DFT results

MACE-MPA-0+D3(BJ) (machine-learned potential) gives BeCdZn₄S₂TeSe₃ in P1 an incompressibility of 63 GPa.
GFN1-xTB (tight binding) predicts that AlB3P2As2 in P3m1 (+1% biaxial strain in the (0001) plane) has a cell volume per atom of 14.7 Å3/atom.